Calculated properties

crystal	symmetry	theory	absorption threshold for vertical transitions at α = 1 μm⁻¹ [eV]	calculated E$_{onset}$ − E$_{g}$ [eV]	absorption threshold for vertical transitions at α = 10 μm⁻¹ [eV]	absorption coefficient at 589 nm from direct transitions [per μm]	maximum theoretical PV efficiency for a 0.5-micrometer-thick absorber (direct absorption only) [%]
ScOF	P41212	r²SCAN shifted to the HSE06 gap	6.50	0.36	6.57	0.00	0.0